HfPdGa [P-6m2] | RPA@r2SCAN | formation energy per atom -0.69 eV atom⁻¹